First-principles data

Compound  Space group  Case  Method  Density of states N(E) averaged over approximately E_F ± 0.2 eV [states/eV per atom]
trigonal Cr3TaCN3  P3m1  +1.6% uniaxial strain along [0001]  WC  0.417